DFT-r2SCAN run on LaScSb2 (R-3m, no. 166) finished: formation energy = -1.30 eV per atom
DFT-r2SCAN run on AlB3O6 (C2) finished: calculated least direct gap = 6.80 eV
PBEsol+DMFT at 600 K, paramagnetic run on gamma-MnO(OH) (P21/c) finished: largest instantaneous local moment along one axis by DMFT = 3.99 μB, paramagnet's largest lasting local moment along one axis by DMFT = 3.9 μB, gap of the paramagnet by DMFT = 1.9 eV
r²SCAN+rVV10 run on AgTcO4 (I-42m, no. 121) finished: calculated band gap = 1.24 eV